formula & system & method & remark & E_a from the adsorbed reactant [eV] \\
\hline
reaction Ir(EtCp)(CO)2* → Ir(CO)2* + (EtCp)* on Ir(111) precovered with 5.6 CO per nm² & 1.61 nm² of surface per periodic cell & RPBE//rev-vdW-DF2 & the reactant is unbound in this method, so this means little & 0.71 \\